Compound & Space group & System & Functional & Remark & Result \\
\hline
Fe2Ga3 & P-3m1 & - & DFT (r2SCAN) & - & density of states within about 0.2 eV of the Fermi level 0.293 states/eV per atom; spin polarisation near the Fermi level -24.36 %; largest spin moment on one atom 2.474 μB \\
CuFeO & P4/nmm & - & DFT-PBEsol & not the ground state & density of states within about 0.2 eV of the Fermi level 0.654 states/eV per atom; spin polarisation near the Fermi level -34.68 %; largest spin moment on one atom 2.810 μB \\
SnGe$_3$ & R$\bar{3}$ & - & HISS & - & density of states within about 0.2 eV of the Fermi level 0.138 states/eV per atom \\
AuPtFe$_2$(1 1 0) & P4/mmm & 7.6 Å slab & rMS-RPBEl & - & density of states within about 0.2 eV of the Fermi level 0.670 states/eV per atom; spin polarisation near the Fermi level -55.84 %; largest spin moment on one atom 3.178 μB \\
HfNbTi3C5 & I4mm & (110) surface, 8.8 Å film & mBEEF & - & density of states within about 0.2 eV of the Fermi level 0.210 states/eV per atom \\
NiPt$_3$Ta & C2/c & - & DFT-PBEsol & - & density of states within about 0.2 eV of the Fermi level 0.882 states/eV per atom; shear modulus (Hill average) 104.8 GPa; Young's modulus (Hill average) 279.2 GPa; Poisson's ratio (Hill average) 0.332; longitudinal speed of sound in a polycrystal 4.696 km/s; transverse speed of sound in a polycrystal 2.356 km/s \\
cupric oxide (CuO) & I4/m & (1 0 0) face, 6.8 Å slab & DFT (r2SCAN) & - & density of states within about 0.2 eV of the Fermi level 0.595 states/eV per atom \\
Fe$_2$TiZr & P4/mmm & - & DFT (r2SCAN) & - & density of states within about 0.2 eV of the Fermi level 0.217 states/eV per atom; mean Fermi velocity 4.048 10⁵ m/s \\
Mo$_2$V(0 0 1) & I4/mmm & 4.6 Å slab & DFT-PBEsol & - & density of states within about 0.2 eV of the Fermi level 1.847 states/eV per atom; spin polarisation near the Fermi level 15.80 %; largest spin moment on one atom 0.371 μB \\
Sn$_2$Sc$_6$N(1 1 1) & Fm$\bar{3}$m & 20.5 Å slab & vdW-DF3-opt2 & - & density of states within about 0.2 eV of the Fermi level 1.195 states/eV per atom \\
YMnFeGe2 & - & (100) film, about 8 Å thick, with Re for the outermost Mn & DFT (r2SCAN) & - & density of states within about 0.2 eV of the Fermi level 0.607 states/eV per atom; spin polarisation near the Fermi level -9.05 %; largest spin moment on one atom 2.735 μB \\
PdPt$_2$Ti$_2$(1 0 0) & P4/mbm & 3.6 Å slab & hybrid DFT (HSE06) & - & density of states within about 0.2 eV of the Fermi level 0.491 states/eV per atom \\
NiAu2Zn3 & - & (101) film, about 9 Å thick (on the ordered crystal's own axes), with Pt for the outermost Au & hybrid DFT (HSE06) & doubtful & density of states within about 0.2 eV of the Fermi level 0.263 states/eV per atom \\
Au$_3$O$_4$(0 1 0) & P2$_1$/c & 13.6 Å slab & HSEsol & - & density of states within about 0.2 eV of the Fermi level 0.457 states/eV per atom \\
Ag$_4$Pd$_3$(0 1 0) & Immm & 9.9 Å slab & DFT (r2SCAN) & - & density of states within about 0.2 eV of the Fermi level 0.398 states/eV per atom \\
InZn$_2$Au$_2$(1 0 0) & P4/mbm & 3.9 Å slab & HISS+SOC & - & density of states within about 0.2 eV of the Fermi level 0.284 states/eV per atom \\